Relaxed structures from a DFT study of Ag on Zn's site next to Na on Zn's site in ZnS (F-43m)

They can include metastable forms and reference structures, such as a clean host or a free molecule. Learned potentials proposed many of the starting structures, and made any amorphous part.

A periodic cell (AgNaS128Zn126), relaxed in HSE06:
256
Lattice="-10.8506 10.8506 10.8506 10.8506 -10.8506 10.8506 10.8506 10.8506 -10.8506" pbc="T T T"
S 9.492 9.484 -9.483
Zn 10.859 8.132 -8.131
Zn 8.144 10.843 -8.115
S 6.794 9.488 -6.756
Zn 8.184 8.112 -5.42
S 12.292 6.649 -4.156
S 6.656 12.381 -4.195
S 6.782 6.777 -4.068
S 9.654 9.363 -4.104
S 4.094 9.488 -4.057
Ag 7.726 10.532 -3.124
Zn 11.031 7.979 -2.781
Zn 8.145 5.437 -2.705
Zn 13.61 5.367 -2.711
Zn 5.43 8.112 -2.666
Zn 2.735 10.843 -2.706
Zn 5.397 13.598 -2.696
Zn 2.699 16.288 -2.695
S 9.485 1.365 -1.366
S 14.933 1.358 -1.355
S 6.771 4.063 -1.367
S 12.209 4.056 -1.359
S 4.041 6.746 -1.353
S 14.95 6.735 -1.361
S 12.277 9.383 -1.43
S 1.367 9.484 -1.358
S 9.501 6.785 -1.349
S 4.088 12.2 -1.345
S 1.359 14.917 -1.344
S 6.746 9.363 -1.196
Na 9.743 10.025 -1.107
Zn 5.416 0.017 -0.005
Zn 10.842 0.015 -0.008
Zn 16.292 0.012 0.009
Zn 2.686 2.698 -0.001
Zn 8.127 2.716 -0.001
Zn 13.569 2.71 0
Zn 0.001 5.427 0
Zn 5.377 5.37 -0.003
Zn 10.845 5.414 -0.006
Zn 16.296 5.395 -0.007
Zn 2.719 8.132 0.009
Zn 13.529 8.078 -0.048
Zn 0.007 10.837 -0.007
Zn 5.442 10.842 0.022
Zn 2.725 13.556 -0.002
Zn -0.001 16.278 0.001
Zn -0.007 21.687 0.007
Zn 8.07 7.979 0.18
S 4.057 -1.335 1.347
S 12.198 1.361 1.348
S 1.36 12.199 1.34
S 4.086 14.916 1.346
S 9.492 -1.336 1.358
S 14.936 -1.337 1.368
S 1.34 1.348 1.36
S 6.773 1.361 1.358
S 17.65 1.357 1.372
S 4.031 4.035 1.37
S -1.344 4.067 1.359
S 9.491 4.056 1.359
S 14.93 4.06 1.356
S 6.694 6.649 1.442
S 12.213 6.746 1.363
S 1.353 6.779 1.362
S 9.42 9.383 1.427
S 4.063 9.489 1.375
S 6.819 12.219 1.358
S 1.362 17.629 1.353
Zn 5.404 -2.674 2.714
Zn 10.851 -2.673 2.73
Zn 16.286 -2.703 2.727
Zn 2.707 0.006 2.715
Zn 8.137 0.015 2.718
Zn 13.552 0.011 2.701
Zn -0.002 2.706 2.726
Zn 5.41 2.702 2.724
Zn 10.85 2.71 2.718
Zn 16.289 2.717 2.72
Zn -2.695 5.437 2.699
Zn 2.699 5.418 2.725
Zn 13.566 5.404 2.715
Zn 0.001 8.138 2.715
Zn 5.406 8.127 2.735
Zn 10.802 8.078 2.678
Zn 8.143 10.791 2.703
Zn 2.714 10.856 2.707
Zn -0.001 13.548 2.686
Zn 5.444 13.564 2.706
Zn 2.724 16.269 2.7
Zn 8.139 5.367 2.76
S 14.893 1.372 4.043
S 1.37 14.886 4.032
S -1.353 17.596 4.041
S 9.5 -4.007 4.112
S 1.375 -1.362 4.063
S 6.783 -1.342 4.071
S 12.218 -1.337 4.086
S -1.345 1.349 4.088
S 4.055 1.356 4.083
S 9.495 1.358 4.083
S 6.77 4.03 4.101
S 1.346 4.066 4.086
S 12.206 4.06 4.08
S 9.489 6.735 4.1
S -1.354 6.784 4.077
S 4.05 6.773 4.086
S 14.917 6.782 4.066
S 12.163 9.447 4.084
S 1.346 9.516 4.057
S 6.759 9.482 4.087
S -1.367 12.212 4.055
S 4.083 12.206 4.055
Zn 5.424 -5.424 5.433
Zn 16.274 -5.418 5.424
Zn 2.735 -2.724 5.406
Zn 13.577 -2.703 5.435
Zn 0.021 -0.009 5.442
Zn 5.424 0.004 5.427
Zn 10.859 0.012 5.442
Zn 16.248 0.028 5.398
Zn -2.696 2.748 5.398
Zn 2.705 2.714 5.444
Zn 13.57 2.717 5.438
Zn -5.424 5.425 5.427
Zn 0 5.428 5.443
Zn 5.433 5.427 5.425
Zn 10.843 5.395 5.446
Zn -2.714 8.139 5.426
Zn 8.135 8.127 5.414
Zn 2.714 8.176 5.404
Zn -5.414 10.845 5.438
Zn -0.005 10.867 5.416
Zn 5.426 10.854 5.425
Zn -2.723 13.57 5.408
Zn 2.723 13.553 5.41
Zn -0.004 16.221 5.378
Zn 8.13 -2.674 5.46
Zn 8.134 2.693 5.456
Zn 13.549 8.095 5.454
S 1.348 6.84 6.749
S 6.786 -4.068 6.785
S 12.206 -4.077 6.764
S 4.087 -1.368 6.76
S 9.5 -1.336 6.805
S 1.357 1.369 6.82
S 6.765 1.352 6.805
S 12.222 1.357 6.8
S -1.339 4.056 6.822
S 4.073 4.085 6.78
S 9.489 4.05 6.809
S 14.897 4.107 6.791
S -4.066 6.782 6.785
S 6.785 6.783 6.786
S 12.185 6.773 6.799
S -1.369 9.518 6.768
S 4.07 9.509 6.783
S 9.496 9.499 6.761
S -4.082 12.217 6.769
S 1.358 12.212 6.773
S 6.804 12.203 6.765
S -1.368 14.914 6.771
S 4.1 14.88 6.77
Zn 10.841 -8.137 8.136
Zn 8.146 -5.428 8.13
Zn 13.546 -5.438 8.126
Zn 5.413 -2.724 8.136
Zn 10.859 -2.717 8.133
Zn 2.702 -0.06 8.143
Zn -2.703 5.435 8.148
Zn 8.13 5.422 8.146
Zn 2.796 5.567 8.063
Zn -5.425 8.139 8.137
Zn 10.833 8.147 8.139
Zn -0.001 8.178 8.124
Zn 5.459 8.177 8.131
Zn -2.721 10.865 8.131
Zn 2.718 10.866 8.137
Zn 8.153 10.855 8.128
Zn 5.455 13.544 8.135
Zn -5.443 13.57 8.128
Zn -0.002 13.566 8.127
Zn 8.128 0.004 8.154
Zn 5.4 2.713 8.151
Zn 10.859 2.703 8.155
Zn 0.156 2.857 8.171
S 1.425 4.319 9.439
S 6.808 -6.8 9.49
S 12.195 -6.788 9.489
S 9.498 -4.068 9.488
S 6.761 -1.352 9.497
S 9.494 1.35 9.504
S 4.019 1.37 9.5
S -4.029 4.056 9.513
S 6.765 4.067 9.501
S -6.774 6.783 9.497
S -1.375 6.842 9.476
S 4.111 6.843 9.501
S 9.488 6.782 9.498
S -4.084 9.518 9.482
S 1.358 9.515 9.493
S 6.805 9.515 9.5
S 12.203 9.49 9.493
S -6.796 12.212 9.484
S -0.733 1.742 10.118
Zn 2.625 2.816 10.728
Zn 8.138 -2.704 10.833
Zn 5.41 0.033 10.83
Zn 8.136 2.713 10.841
Zn -0.001 5.545 10.85
Zn 8.154 -8.147 10.859
Zn -5.409 5.428 10.851
Zn 5.402 5.421 10.85
Zn -8.136 8.138 10.852
Zn 8.132 8.133 10.86
Zn -2.727 8.178 10.85
Zn 2.73 8.178 10.852
Zn -2.68 2.857 11.007
S 0.75 1.599 11.601
S 6.799 -4.078 12.185
S 4.083 -1.403 12.164
S 9.492 -1.361 12.203
S 6.776 1.352 12.199
S 4.011 4.041 12.185
S 9.489 4.063 12.196
S -4.102 6.84 12.199
S 1.374 6.842 12.225
S 6.764 6.774 12.207
S -1.412 4.319 12.276
Zn 5.454 -2.755 13.55
Zn 5.416 2.716 13.52
Zn -0.123 2.816 13.476
Zn 8.126 5.413 13.546
Zn 8.137 -0.006 13.556
Zn 2.704 5.44 13.555
Zn -2.789 5.567 13.647
Zn 2.978 -0.351 13.829
S 6.791 -6.744 14.897
S 6.771 -1.361 14.91
S -1.351 1.37 14.87
S 4.049 1.354 14.9
S 1.334 4.041 14.862
S -4.071 4.085 14.924
S 6.754 4.061 14.901
S -6.765 6.773 14.901
S 4.065 6.781 14.916
Zn -0.021 0.033 16.261
Zn -2.7 2.713 16.251
Zn 2.669 2.716 16.267
Zn -0.001 5.421 16.253
S 4.059 -1.361 17.623
S 1.348 1.352 17.627
S -1.35 4.067 17.616
S 4.05 4.061 17.605
Zn 2.705 -0.006 18.988
S -1.347 1.35 20.345

A periodic cell (AgNaS128Zn126, charge -1, net moment 1 μB), relaxed in HSE06:
256
Lattice="-10.8506 10.8506 10.8506 10.8506 -10.8506 10.8506 10.8506 10.8506 -10.8506" pbc="T T T"
S 9.495 9.495 -9.485
Zn 10.854 8.132 -8.131
Zn 8.143 10.852 -8.12
S 6.793 9.492 -6.764
Zn 5.429 5.423 -5.421
Zn 8.167 8.107 -5.428
Zn 13.57 8.123 -5.43
Zn 5.438 10.85 -5.412
Zn 10.865 10.822 -5.421
S 12.245 6.702 -4.12
S 6.781 6.773 -4.069
S 9.586 9.391 -4.142
S 4.086 9.492 -4.057
S 6.725 12.351 -4.125
Zn 10.903 8.07 -2.755
Ag 8.087 10.859 -2.762
Zn 10.852 2.719 -2.711
Zn 8.144 5.429 -2.707
Zn 13.584 5.403 -2.717
Zn 5.422 8.107 -2.683
Zn 2.73 10.852 -2.707
Zn 5.386 13.619 -2.693
S 12.33 9.353 -1.494
S 9.498 1.358 -1.352
S 14.923 1.355 -1.351
S 6.778 4.061 -1.359
S 12.211 4.065 -1.353
S 4.04 6.746 -1.351
S 14.957 6.738 -1.364
S 9.493 6.772 -1.357
S 1.365 9.495 -1.356
S 1.358 14.919 -1.355
S 6.708 9.39 -1.264
S 4.079 12.208 -1.349
Na 10.755 10.827 -0.095
Zn 5.426 0.005 -0.004
Zn 10.854 0.004 0.004
Zn 16.28 -0.001 0.005
Zn 21.693 -0.001 0.004
Zn 2.697 2.7 -0.004
Zn 8.139 2.719 0.002
Zn 13.564 2.715 0.001
Zn 18.996 2.703 0.005
Zn 5.4 5.394 0.002
Zn 10.849 5.437 -0.001
Zn 2.719 8.132 0.003
Zn 13.578 8.114 -0.032
Zn 5.428 10.822 0.015
Zn 2.719 13.561 -0.001
Zn 8.095 8.07 0.053
S 4.073 -1.352 1.35
S 1.359 12.201 1.349
S 9.501 -1.355 1.356
S 14.925 -1.357 1.363
S 1.348 1.351 1.359
S 6.783 1.357 1.355
S 12.213 1.355 1.363
S 17.636 1.352 1.364
S 4.047 4.043 1.36
S -1.356 4.068 1.358
S 9.497 4.065 1.36
S 14.921 4.065 1.359
S 6.73 6.702 1.395
S 1.351 6.779 1.355
S 12.209 6.78 1.359
S 4.049 9.484 1.381
S 6.779 12.213 1.353
S 4.066 14.924 1.357
S 1.354 17.63 1.352
S 9.356 9.353 1.48
Zn 5.425 -2.704 2.715
Zn 10.856 -2.713 2.715
Zn 16.286 -2.707 2.726
Zn 2.719 -0.001 2.709
Zn 8.146 0.005 2.707
Zn 13.568 0 2.718
Zn -0.002 2.711 2.72
Zn 5.421 2.707 2.715
Zn 10.852 2.715 2.714
Zn 16.276 2.714 2.711
Zn 2.711 5.422 2.71
Zn 8.133 5.404 2.734
Zn 13.556 5.431 2.706
Zn 5.42 8.123 2.719
Zn 10.818 8.114 2.728
Zn 0.003 8.157 2.695
Zn 2.708 10.85 2.719
Zn 8.115 10.818 2.726
Zn -0.004 13.55 2.698
Zn 5.428 13.558 2.707
Zn 2.709 16.273 2.711
S 1.38 -1.366 4.049
S -1.36 6.813 4.044
S 1.359 14.894 4.048
S -1.352 17.597 4.041
S 9.495 -4.06 4.073
S 14.925 -4.063 4.075
S 6.795 -1.353 4.059
S 12.213 -1.357 4.074
S -1.35 1.358 4.079
S 4.067 1.356 4.068
S 9.499 1.355 4.073
S 14.926 1.356 4.076
S 6.774 4.047 4.087
S 1.356 4.073 4.066
S 12.209 4.065 4.071
S 9.486 6.738 4.107
S 4.056 6.772 4.08
S 1.349 9.499 4.073
S 6.74 9.484 4.102
S 12.202 9.491 4.057
S -1.361 12.204 4.063
S 4.068 12.206 4.068
S 9.485 12.209 4.059
Zn 10.85 -5.41 5.438
Zn 8.138 -2.71 5.427
Zn 13.576 -2.707 5.435
Zn 5.438 0.001 5.411
Zn 10.855 -0.001 5.43
Zn 2.706 2.707 5.429
Zn 8.139 2.703 5.436
Zn 13.562 2.714 5.426
Zn -2.694 2.769 5.386
Zn 5.421 5.419 5.43
Zn 10.851 5.406 5.443
Zn 0.015 5.477 5.385
Zn 2.715 8.146 5.426
Zn 8.129 8.129 5.418
Zn -2.717 8.152 5.417
Zn 10.843 10.848 5.4
Zn -5.422 10.854 5.429
Zn -0.005 10.855 5.427
Zn 5.41 10.851 5.439
Zn -2.715 13.562 5.424
Zn 2.715 13.558 5.422
Zn 0.001 16.244 5.401
S 4.102 -1.367 6.741
S -1.361 4.156 6.718
S 9.491 -6.781 6.779
S 6.788 -4.075 6.776
S 12.209 -4.058 6.79
S 9.495 -1.355 6.785
S 1.353 1.363 6.78
S 6.78 1.354 6.785
S 12.214 1.352 6.786
S 4.064 4.068 6.784
S 9.495 4.054 6.798
S 14.893 4.101 6.772
S -4.081 6.804 6.77
S 1.361 6.797 6.782
S 6.776 6.776 6.788
S 12.198 6.791 6.779
S -1.358 9.497 6.783
S 4.058 9.498 6.796
S 9.488 9.494 6.772
S -4.064 12.205 6.787
S 1.355 12.208 6.783
S 6.785 12.204 6.78
S -1.359 14.911 6.778
S 4.086 14.898 6.774
Zn 8.139 -5.428 8.137
Zn 13.548 -5.442 8.135
Zn 5.418 -2.722 8.13
Zn 10.853 -2.707 8.144
Zn 2.725 -0.033 8.115
Zn 8.13 -0.005 8.139
Zn 5.415 2.707 8.143
Zn 10.855 2.703 8.146
Zn 0.009 2.812 8.059
Zn -2.724 5.45 8.128
Zn 2.718 5.435 8.137
Zn 8.136 5.423 8.139
Zn 13.545 5.445 8.14
Zn 0 8.142 8.14
Zn 5.427 8.141 8.138
Zn 10.84 8.144 8.131
Zn -5.434 8.152 8.134
Zn 8.138 10.846 8.13
Zn -2.708 10.855 8.143
Zn 2.707 10.855 8.147
Zn -5.427 13.562 8.136
Zn 5.436 13.554 8.14
S -1.515 1.651 9.336
S 6.797 -6.797 9.496
S 12.191 -6.795 9.492
S 9.493 -4.068 9.494
S 6.771 -1.357 9.489
S 9.492 1.349 9.492
S 4.058 1.359 9.486
S 1.368 4.086 9.491
S 6.779 4.07 9.492
S -4.133 4.156 9.49
S -6.807 6.813 9.491
S -1.357 6.788 9.494
S 4.072 6.791 9.496
S 9.493 6.783 9.494
S -4.068 9.497 9.493
S 1.356 9.496 9.501
S 6.784 9.496 9.496
S 12.194 9.503 9.49
S -6.788 12.204 9.49
S 9.491 12.2 9.492
Zn 10.848 -5.427 10.849
Zn 8.13 -2.707 10.841
Zn 5.399 -0.002 10.844
Zn 10.855 -0.001 10.843
Zn 8.128 2.704 10.843
Zn -0.002 5.422 10.849
Zn 10.848 5.423 10.848
Zn 5.443 -5.445 10.851
Zn 2.723 2.722 10.877
Zn -2.792 2.812 10.86
Zn 5.438 5.44 10.85
Zn -5.466 5.477 10.866
Zn -2.711 8.142 10.851
Zn 2.715 8.138 10.857
Zn 8.144 8.143 10.854
Zn -8.156 8.157 10.854
S 6.779 -4.06 12.199
S 4.057 -1.359 12.203
S 9.49 -1.348 12.195
S 6.77 1.354 12.199
S -1.36 4.086 12.219
S 4.094 4.1 12.209
S 9.491 4.056 12.192
S -4.07 6.797 12.212
S 1.358 6.782 12.209
S 6.789 6.793 12.209
S 1.427 1.453 12.278
Zn 8.14 -5.405 13.546
Zn 8.135 5.409 13.549
Zn 5.412 -2.701 13.552
Zn 2.702 0.029 13.554
Zn 8.128 0.004 13.554
Zn 0.026 2.722 13.574
Zn 5.417 2.713 13.563
Zn -2.714 5.435 13.569
Zn 2.718 5.426 13.569
S 6.772 -6.75 14.893
S 4.062 -4.061 14.913
S 6.777 -1.351 14.913
S 4.084 1.358 14.935
S -4.068 4.068 14.915
S 1.358 4.1 14.945
S 6.781 4.065 14.917
S -6.771 6.772 14.907
Zn 5.416 -5.409 16.268
Zn 2.7 -2.701 16.263
Zn -2.708 2.707 16.266
Zn 2.711 2.713 16.268
Zn -5.421 5.419 16.272
S 4.062 -1.351 17.628
S 1.348 1.354 17.621
S 4.066 4.065 17.632
Zn 2.703 0.004 18.979
Zn -0.009 2.704 18.979

A periodic cell (AgNaS128Zn126, charge -2), relaxed in HSE06:
256
Lattice="-10.8506 10.8506 10.8506 10.8506 -10.8506 10.8506 10.8506 10.8506 -10.8506" pbc="T T T"
Zn 8.151 10.851 -8.151
S 9.496 6.784 -6.781
S 6.813 9.493 -6.813
S 12.202 9.496 -6.78
S 6.777 14.913 -6.777
Zn 10.848 5.447 -5.404
Zn 8.131 8.136 -5.428
Zn 5.432 10.824 -5.432
Zn 10.842 10.849 -5.42
Zn 8.128 13.556 -5.417
Zn 5.418 16.269 -5.418
S 4.168 9.403 -4.168
S 14.922 4.072 -4.063
S 6.812 6.752 -4.075
S 9.485 9.498 -4.065
S 6.776 12.211 -4.07
S 4.072 14.921 -4.072
S 12.205 6.8 -4.05
Zn 5.428 2.714 -2.716
Zn 2.719 5.44 -2.719
Zn 8.148 5.412 -2.713
Zn 13.564 5.428 -2.711
Zn 5.422 8.126 -2.736
Zn 10.84 8.15 -2.703
Zn 8.109 10.85 -2.708
Ag 2.703 10.872 -2.703
Zn 5.428 13.572 -2.685
Zn 2.708 16.256 -2.708
S 4.066 1.358 -1.357
S 6.801 4.047 -1.356
S 1.357 4.075 -1.357
S 12.207 4.067 -1.356
S 17.617 4.05 -1.357
S 4.12 6.73 -1.361
S 9.492 6.782 -1.353
S 1.384 9.253 -1.384
S 6.769 9.492 -1.352
S 9.485 12.205 -1.353
S 1.357 14.921 -1.357
S 1.356 20.34 -1.356
S 4.157 12.318 -1.259
Zn 10.855 0.002 0.008
Zn 16.271 -0.002 0.008
Zn 2.71 2.724 -0.003
Zn 8.149 2.701 0.002
Zn 13.554 2.704 0.006
Zn -0.005 5.442 0.005
Zn 5.445 5.404 -0.002
Zn 10.849 5.428 -0.001
Zn 16.262 5.407 0
Zn 2.709 8.081 -0.022
Zn 8.12 8.145 -0.008
Na 0.018 10.894 -0.018
Zn 5.405 10.871 0.009
Zn 10.843 10.853 -0.004
Zn 2.766 13.611 0.043
Zn 8.125 13.566 0.005
Zn 0.005 16.254 -0.005
Zn 2.712 18.977 0
S 6.775 1.351 1.348
S 12.209 6.795 1.341
S -1.346 20.344 1.346
S 9.5 -1.353 1.36
S 14.915 -1.353 1.365
S 1.354 1.359 1.352
S 12.204 1.354 1.366
S 17.632 1.357 1.355
S -1.362 4.063 1.362
S 4.073 4.059 1.36
S 9.494 4.07 1.353
S 14.909 4.057 1.355
S 1.356 6.739 1.396
S 6.783 6.779 1.357
S 4.065 9.48 1.354
S 9.491 9.498 1.35
S 6.801 12.212 1.383
S -1.361 14.921 1.361
S 4.12 14.999 1.398
S 1.354 17.632 1.359
S -1.475 9.376 1.475
S 1.499 12.361 1.495
Zn 5.429 -2.709 2.715
Zn 10.858 -2.705 2.73
Zn 16.279 -2.715 2.72
Zn 2.704 -0.003 2.705
Zn 8.131 0.001 2.711
Zn 13.559 -0.001 2.742
Zn -0.004 2.715 2.714
Zn 5.424 2.709 2.711
Zn 10.845 2.715 2.726
Zn 16.267 2.705 2.723
Zn -2.72 5.424 2.72
Zn 2.71 5.409 2.726
Zn 8.136 5.43 2.709
Zn 13.564 5.438 2.698
Zn -0.024 8.115 2.718
Zn 5.412 8.147 2.699
Zn 10.852 8.15 2.699
Zn -2.726 10.819 2.726
Zn 2.739 10.875 2.713
Zn 8.14 10.852 2.72
Zn 0.032 13.591 2.734
Zn 5.429 13.574 2.716
Zn -2.707 16.271 2.707
Zn 2.718 16.294 2.733
Zn 0 18.983 2.711
S 9.468 1.361 4.049
S 12.204 4.103 4.037
S 9.491 6.805 4.048
S 4.074 -4.047 4.087
S 6.781 -1.359 4.068
S 12.203 -1.358 4.081
S -1.355 1.357 4.07
S 4.056 1.352 4.058
S 14.921 1.36 4.075
S 1.357 4.05 4.084
S 6.771 4.077 4.057
S -1.363 6.745 4.105
S 4.069 6.78 4.069
S 14.916 6.782 4.07
S -4.105 9.491 4.105
S 1.362 9.491 4.058
S 6.783 9.492 4.069
S -1.359 12.212 4.063
S 4.109 12.215 4.103
S -4.065 14.914 4.065
S 1.363 14.968 4.114
Zn 5.429 -5.42 5.429
Zn 2.711 -2.703 5.437
Zn 8.152 -2.704 5.438
Zn 13.587 -2.724 5.429
Zn 5.415 -0.001 5.41
Zn 10.842 0.021 5.446
Zn 2.713 2.703 5.433
Zn 8.135 2.724 5.421
Zn 13.536 2.722 5.423
Zn 0 5.407 5.44
Zn 5.421 5.43 5.422
Zn 10.849 5.447 5.399
Zn -2.716 8.133 5.42
Zn 2.706 8.144 5.41
Zn 8.135 8.142 5.421
Zn 13.563 8.134 5.426
Zn 5.441 10.85 5.436
Zn -5.441 10.852 5.441
Zn 0.004 10.85 5.396
Zn -2.705 13.557 5.416
Zn 2.72 13.568 5.416
Zn -5.419 16.276 5.419
S 12.212 -4.121 6.731
S 6.748 1.364 6.742
S 12.11 1.467 6.693
S 9.453 4.148 6.731
S 6.781 -4.071 6.781
S 4.071 -1.354 6.786
S 9.497 -1.371 6.786
S 1.354 1.35 6.789
S -1.355 4.057 6.792
S 4.063 4.073 6.779
S -4.07 6.782 6.785
S 1.359 6.782 6.78
S 6.764 6.804 6.776
S 12.209 6.783 6.779
S -6.793 9.494 6.793
S -1.352 9.497 6.772
S 4.065 9.497 6.78
S 9.497 9.492 6.784
S -4.068 12.207 6.783
S 1.359 12.206 6.772
S 6.793 12.203 6.794
S -6.775 14.911 6.775
S -1.348 14.911 6.784
Zn 10.854 -8.127 8.141
Zn 8.125 -5.442 8.14
Zn 10.873 -2.77 8.142
Zn 5.441 -2.707 8.145
Zn 2.721 0.002 8.142
Zn 8.138 0.024 8.112
Zn -0.006 2.704 8.147
Zn 5.435 2.718 8.13
Zn 10.808 2.76 8.085
Zn -2.698 5.438 8.138
Zn 2.711 5.428 8.137
Zn 8.117 5.443 8.133
Zn -5.427 8.134 8.138
Zn 0.006 8.147 8.128
Zn 5.414 8.148 8.14
Zn 10.851 8.126 8.138
Zn -2.707 10.849 8.129
Zn 8.146 10.848 8.147
Zn -8.144 10.852 8.144
Zn 2.709 10.852 8.13
Zn 0.008 13.556 8.131
Zn 5.418 13.553 8.137
S 9.356 1.511 9.352
S 9.498 -9.492 9.497
S 4.07 -4.069 9.492
S 9.455 -4.111 9.495
S 6.792 -1.36 9.489
S 1.357 -1.349 9.496
S 4.079 1.355 9.492
S -4.037 4.103 9.497
S 1.356 4.067 9.495
S 6.736 4.117 9.487
S -6.779 6.783 9.492
S -1.341 6.795 9.492
S 4.05 6.8 9.496
S 9.492 6.782 9.496
S -4.066 9.497 9.49
S 1.355 9.502 9.493
S 6.78 9.496 9.499
S -1.348 12.2 9.492
S 4.062 12.2 9.496
Zn 2.723 -2.703 10.844
Zn 5.455 0 10.846
Zn 2.719 2.706 10.843
Zn 8.117 2.74 10.819
Zn -2.699 8.15 10.849
Zn -5.43 10.849 10.844
Zn -10.846 10.851 10.846
Zn 8.136 -8.135 10.854
Zn 8.132 -2.736 10.875
Zn -5.399 5.447 10.852
Zn 0.001 5.428 10.852
Zn 5.404 5.447 10.853
Zn 2.703 8.15 10.861
Zn 8.139 8.133 10.85
S 6.746 -4.106 12.214
S 4.079 -1.354 12.203
S 1.359 1.349 12.199
S 6.787 1.362 12.209
S -1.353 4.07 12.207
S 4.067 4.061 12.199
S -4.048 6.805 12.21
S 1.353 6.782 12.209
S 6.781 6.784 12.206
S -6.784 9.492 12.204
Zn 5.431 -2.717 13.567
Zn 2.721 -0.002 13.558
Zn -0.002 2.701 13.553
Zn 5.434 2.707 13.556
Zn -2.709 5.43 13.565
Zn 2.713 5.412 13.553
S 1.361 -1.354 14.917
S -1.349 1.351 14.926
S 4.068 1.357 14.919
S 1.356 4.047 14.9
S -4.057 4.077 14.93
S -1.357 6.779 14.918
S 4.075 6.752 14.889
Zn 0.006 -0.002 16.28
Zn -2.711 2.709 16.277
Zn 2.716 2.714 16.274
Zn 0.002 5.404 16.257
S 1.357 1.358 17.635
S -1.36 4.059 17.628
